Simulation summary

Calculations on rhombohedral CGeSn₂ (space group R3m) with HSE06 hybrid DFT yield a formation energy from the elements of 0.69 eV atom⁻¹.
With MACE-MPA-0 (machine-learned potential), we obtain for triclinic AlCdScSe₃Te (space group P1) a volume per atom of 30.4 A^3/atom.
With HSE06 hybrid DFT, we obtain for monoclinic AlIn₄P₃Sb₂ (space group Cm) (remark: doubtful: it includes the strain energy of another functional's geometry) a formation energy from the elements of -0.30 eV atom⁻¹.
Calculations on tetragonal CaGeRu₂Si (space group I4mm) with optPBE-vdW yield a calculated VBM–CBM gap of 0.00 eV.